According to DFT (r2SCAN), the tetragonal Nb<sub>2</sub>Ni (111) surface (space group P4<sub>2</sub>/mnm, No. 136) has an E<sub>surf</sub> of 2.50 J/m^2.

At the DFT (r2SCAN) level, the (001) surface of Sr2PtSb2 (space group Cmc21) shows an E<sub>surf</sub> of 0.43 J/m^2.